Computed values

| Crystal | Space group | System | Method | Remark | Computed band gap [eV] |
|---|---|---|---|---|---|
| EuPdP | P63/mmc | (11-20) surface, 6.2 Å film | hybrid DFT (HSE06) | - | 0.0 |
| monoclinic Br2Cl4Tl2W | #12 | (110) face, 11.4-Å-thick slab | hybrid DFT (HSE06) | doubtful | 0.3 |
| CoPt2Cu | R3m | (11-20) surface, 6.7 Å film | PBEsol+DMFT | - | 0.0 |
| monoclinic AuNiY | #14 | (001) face, 13.7-Å-thick slab | HSE12s | - | 0.0 |
| tetragonal NbRh8 | #139 | (001) face, 5.7-Å-thick slab | hybrid DFT (HSE06) | - | 0.0 |
| rhombohedral AlAs4B3 | #160 | (11-20) face, 8.7-Å-thick slab | DFT (LDA) | - | 0.3 |
| KNO2 | P21/c | (001) surface, 16.8 Å film | HSE12s | - | 4.9 |
| triclinic AgAlSe3SiTe | #1 | - | hybrid DFT (HSE06) | - | 2.7 |
| Fe2Ge | - | (110) surface slab, ~11 Å thick, outermost Fe replaced by Mn | hybrid DFT (HSE06) | - | 0.0 |
| orthorhombic Ga3Mg2Ni | #63 | - | DFT (r2SCAN) | - | 0.0 |
| La2RhSn4 | Amm2 | - | hybrid DFT (HSE06) | - | 0.0 |
| zircon-type gadolinium vanadate | - | (100) face, 7.2-Å-thick slab | DFT (PBEsol) | - | 3.1 |